| crystal | symmetry | system | theory | remark | result |
|---|---|---|---|---|---|
| amorphous SiO2 with a surface OH density of 4.1 nm⁻² | - | band of the bend of OH bonded to Si (mixed with the Si-O stretch of OH bonded to Si; the higher in wavenumber of 2 such; 2 modes per cell) at the reacting site before the step O-H* + O-MoCl4* → (O)2MoCl3* + HCl (earlier: MoCl5 binds at O-H and loses Cl as HCl), 1.5 nm² cell | rev-vdW-DF2 | not checked against measurements; one small patch, and a learned potential made the glass | surface-normal component of the infrared intensity per cell 30 km/mol |
| clean RuAl(110) slab | - | Si atom (bonded to 4 Cl) of intact adsorbed SiCl4, coverage 1.00 per nm² | PBEsol ΔSCF on r2SCAN+rVV10 geometries | not checked against measurements; at best metastable, as a reacted form is lower | silicon 2p3/2 core-electron binding energy shift (ΔCEBE) from Si bonded to 4 Cl in gaseous SiCl4, after addition of the work function of the surface without adsorbate -2.03 eV |
| P21/c monoclinic phase of HfO2 with Mn dopants at 3.12% of cation sites and charge-neutralizing O vacancies at 1.56% of sites | - | stress-free, one quasi-random Hf31MnO63 cell | DFT-LDA | not checked against measurements | relative energy (polar Pca2_1 phase = 0) -48.6 meV per formula unit |
| the reaction hfac* + N2H4* → Hhfac* + NH2NH* on Ir(111) | - | Hhfac: hexafluoroacetylacetone (enol), hfac: hexafluoroacetylacetonate | rev-vdW-DF2 | this method missed its lab check; a lower minimum lies just before the saddle; the top lies below the separated reactants or products | transition-state energy relative to the separately adsorbed reactants -0.10 eV |
| SiBr4 adsorbed on bare α-Al2O3(0001) | - | coverage 0.73 per nm², intact | r2SCAN+rVV10 | at best metastable, as a reacted form is lower in r2SCAN+rVV10 | surface distortion energy 0.08 eV; E_def(adsorbate) 0.04 eV; interaction energy of the deformed adsorbate and surface -0.93 eV; non-local van der Waals contribution to the adsorption energy -0.43 eV; ΔZPE of adsorption 0.01 eV; highest harmonic vibrational frequency of the adsorbate 476 cm^-1 |
| Si(110) surface with its remaining dangling bonds terminated by H | - | reaction SiH3Cl(g) → SiH3* + Cl* (dissociative adsorption) at two bonded surface atoms (bare Si and bare Si), 1.25 nm² cell | transition-state theory on HSE06-D3(BJ)//r2SCAN+rVV10 | r2SCAN+rVV10 missed its lab check on barriers | log10 of the number of barrier crossings per second per free site from the gas at 1 Torr, 400 °C 4.0; log10 of the number of barrier crossings per second per free site from the gas at 1 Torr, 600 °C 3.5; log10 of the number of barrier crossings per second per free site from the gas at 1 Torr, 800 °C 3.3; log10 of the number of barrier crossings per second per free site from the gas at 1 Torr, 1000 °C 3.1; log10 k_ads→TS (k in s⁻¹) at 400 °C 11.0; log10 k_ads→TS (k in s⁻¹) at 600 °C 11.2 |
| the gas-phase dissociative ionization e⁻ + RhH(PF3)2 → Rh(PF3)2 + H⁺ + 2 e⁻ | - | - | PBE0-D3(BJ)//ωB97X-D3(BJ) | not checked against measurements | thermodynamic threshold (T = 0 K) 16.31 eV |
| disordered RuO2 layer on Ru(0001), with 3.8 OH per nm² (a model of ruthenium's native oxide) | - | reaction Ru(tmm)(CO)3 → C7H5O3Ru* + H* (by C-H scission; Ru(tmm)(CO)3 = tricarbonyl(trimethylenemethane)ruthenium), 1.57 nm² cell | r2SCAN+rVV10 | one patch of a glass that a learned potential made | d_TS(H–O) of the bond formed in the reaction 1.22 Å; d_TS(C–H) of the bond cleaved in the reaction 1.46 Å; minimum possible magnitude of the transition state's imaginary frequency 1280 cm^-1 |
| amorphous InGaZnO4 cooled from the melt at 270 K/ps | - | O atom (bonded to 2 In and 1 Zn; 3.36 Å from the defect) at an O vacancy (charge +2; the missing O was bonded to 2 In and 1 Ga; nearest metals Ga at 2.1 Å, In at 2.4 Å, In at 2.8 Å, Ga at 3.5 Å and In at 3.8 Å) | HSE06 on r2SCAN geometries | such values missed their lab check; a learned potential made the glass; includes a lasting rearrangement of the glass | ¹⁷O QCC (C_Q) 6.05 MHz |
| the gas-phase dissociative electron attachment e⁻ + GeH3I → GeH2I⁻ + H | - | - | PBE0-D3(BJ)//ωB97X-D3(BJ) | not checked against measurements | thermodynamic threshold (T = 0 K) 0.85 eV |
| electron-induced fragmentation of gas-phase CN into C⁺, a neutral nitrogen atom and 2 outgoing electrons | - | parent molecule: cyano radical | r2SCAN-D4//ωB97X-D3(BJ) | not checked against measurements | thermodynamic threshold (T = 0 K) 19.24 eV |
| O vacancy near the amorphous HfO2/amorphous InGaZn4O7 interface | - | 0.8 Å into the amorphous HfO2 from interface 2, at a site bonded to 3 Hf | HSE | one site in one model; shallow levels aren't counted; the defect moves or rebonds away from this site; a lower structure may be missing | stable charge state across the a-InGaZn4O7 band gap 2 e |
| near-interface regular Zn–O bond, a-SiO2 on a-InGaZnO4 | - | 0.6 Å into the amorphous SiO2 from interface 1, total charge 0, reaction: Zn-O + HF → Zn-F + H-O | RPBE | one path at one site in one model; no saddle lies above both ends; not checked against measurements | forward energy barrier 1.58 eV; back-reaction barrier, E_b,rev 0.00 eV |
| dissociation of adsorbed cyclo[CCCH2CH2CHCHCH2CH2] into cyclo[CCCH2CH2CHCHCH2CH]* and H* on Ru(0001) | - | - | optB88-vdW//rev-vdW-DF2 | not checked against measurements | reaction energy relative to isolated adsorbed species, without coadsorbate interactions -0.20 eV |
| AlN | P63mc | ordered Zn-for-Al substitution (1 per 8 Al sites), wurtzite structure, neutral Al7ZnN8 cell of symmetry P3m1, in shear on (10-10) along [-12-10], other stresses relaxed | HSE06 on r2SCAN geometries | not checked against measurements; earlier instabilities weren't tested | theoretical shear strength estimated at the r2SCAN peak-stress strain 16.4 GPa |
| gas-phase reaction Bi(SiH3)Cl2 → BiCl2 + SiH3 | - | - | PBE0-D3(BJ) | not checked against measurements | enthalpy of bond dissociation at 298 K 197.4 kJ mol⁻¹; reaction entropy at 298 K and 1 bar 153 J/(mol K) |